formula, symmetry, functional, remark, alloy formation enthalpy from the Imm2 parent compounds GaAl₂NAs₂ and GaAl₂PAs₂ [meV per atom]
Ga₂Al₄PNAs₄, "Cm, monoclinic", LDA, doubtful: it includes the strain energy of another functional's geometry, 19.93